Simulation summary

## La2PtAuGe4 (P-1)
PET-MAD-S 1.6 (machine-learned potential) results
shear modulus (Hill average): 26.82 GPa
Young's modulus (Hill average): 72.35 GPa
highest zone-centre vibration of the computed cell: 212.0 cm⁻¹
energy of mixing from LaPtGe2 and LaAuGe2 in the Cmcm structure: 3.667 meV/atom
Poisson's ratio (Hill average): 0.349
longitudinal speed of sound in a polycrystal: 3.546 km/s

## Ac4Cu4O4SeS3 (I4mm)
MACE-MPA-0 (machine-learned potential) results
shear modulus (Hill average): 33.91 GPa
Young's modulus (Hill average): 87.59 GPa
highest zone-centre vibration of the computed cell: 474.4 cm⁻¹
energy of mixing from AcCuOS and AcCuOSe in the P4/nmm structure: -1.779 meV/atom
Poisson's ratio (Hill average): 0.292
longitudinal speed of sound in a polycrystal: 3.887 km/s

## Co11Pb5 (Pm-3m)
PBEsol results
shear modulus (Hill average): 25.64 GPa
Young's modulus (Hill average): 72.28 GPa
elastic constant C11: 163.2 GPa
elastic constant C12: 118.4 GPa
elastic constant C44: 28.06 GPa
highest zone-centre vibration of the computed cell: 239.3 cm⁻¹

## Nb2Sn3Pb (Fdd2)
PET-MAD-S 1.6 (machine-learned potential) results
shear modulus (Hill average): 48.64 GPa
Young's modulus (Hill average): 123.6 GPa
highest zone-centre vibration of the computed cell: 236.1 cm⁻¹
energy of mixing from NbSn2 and NbPb2 in the Fddd structure: 5.277 meV/atom
Poisson's ratio (Hill average): 0.271
longitudinal speed of sound in a polycrystal: 4.133 km/s

## monoclinic Ca4MnHgO6 (C2/m, monoclinic)
r2SCAN results
remark: doubtful: the cell is unstable against strain in DFT
shear modulus (Hill average): 31.58 GPa
Young's modulus (Hill average): 87.24 GPa
Poisson's ratio (Hill average): 0.381
longitudinal speed of sound in a polycrystal: 5.568 km/s
transverse speed of sound in a polycrystal: 2.438 km/s
elastic Debye temperature: 345.6 K

## orthorhombic Pd11PtAl4 (Amm2, orthorhombic)
PET-OMat-S (machine-learned potential) results
shear modulus (Hill average): 56.66 GPa
Young's modulus (Hill average): 152.2 GPa
highest zone-centre vibration of the computed cell: 294.2 cm⁻¹
energy of mixing from Pt3Al and Pd3Al in the P4/mbm structure: -4.192 meV/atom
Poisson's ratio (Hill average): 0.343
longitudinal speed of sound in a polycrystal: 4.810 km/s

## trigonal CsGeSbBr6 (P312, trigonal)
r2SCAN results
shear modulus (Hill average): 3.75 GPa
Young's modulus (Hill average): 10.20 GPa
elastic constant C11: 20.76 GPa
elastic constant C12: 12.38 GPa
elastic constant C13: 9.12 GPa

## orthorhombic Y3GeC (Cmcm, orthorhombic)
PET-MAD-S 1.6 (machine-learned potential) results
shear modulus (Hill average): 41.93 GPa
Young's modulus (Hill average): 104.9 GPa
Poisson's ratio (Hill average): 0.251
longitudinal speed of sound in a polycrystal: 4.917 km/s
transverse speed of sound in a polycrystal: 2.833 km/s
elastic Debye temperature: 332.6 K